Calculated properties

LDA run on A15 Mo3Al (Pm-3n) finished: density of states within about 0.2 eV of the Fermi level = 0.449 states/eV per atom
HSE06 run on CuPtY2 (Amm2), same cell size and shape as La2PtCu finished: density of states within about 0.2 eV of the Fermi level = 0.576 states/eV per atom, mean Fermi velocity = 4.167 10⁵ m/s